Calculated properties

Calculations on Se(Si) in CaIrO3-type MgSiO3 (25% Se doping) with DD-r²SCANH yield a theoretical width of the largest electronic gap close to EF of 4.441 eV and a theoretical ε(lowest unoccupied) − ε(highest occupied) of 4.441 eV. Experiment gives undoped MgSiO3 (enstatite, Pbca) a band gap of 8.8 eV (300 K, normal-incidence specular reflectance). Calculations on hexagonal Ga1 Si1 Sr1(11-20) (P-6m2) (16.6 Å thick film) with HSE12s yield a theoretical band gap of 0.00 eV. With DFT (LDA), we obtain for Hg substituting for Zn (site 1 of 2) in MgCd4Zn2Te7 (Imm2) (1 in 4) (remark: doubtful: it includes the strain energy of another functional's geometry) a substitutional energy of 0.49 eV. Calculations on MgCd4Se5 (Cm) with DFT-PBEsol yield an E_f of -0.70 eV atom⁻¹. Calculations on hexagonal Cu1 K1 Te1 (P-6m2) with DFT-r2SCAN yield an average electron effective mass of 0.14 m_0. With DFT-HSE06, we obtain for hexagonal Co1 Ge2 In3 Sc3(10-10) (P-62m) (6.1 Å thick film) a theoretical band gap of 0.00 eV. With GW (G0W0@r²SCAN), we obtain for N(P) (q = 0) in tetragonal Al5 N1 P4 (I-4) (simulation box of 30 atoms) a theoretical width of the largest electronic gap close to EF of 2.344 eV and a theoretical ε(lowest unoccupied) − ε(highest occupied) of 2.344 eV. With MS-B86bl, we obtain for rhombohedral Ge1 Sc2 Te1 (R3m) an electronic density of states near the Fermi level (within about 0.2 eV) of 0.251 states/eV per atom and a mean carrier speed at the Fermi energy of 4.381 10⁵ m/s.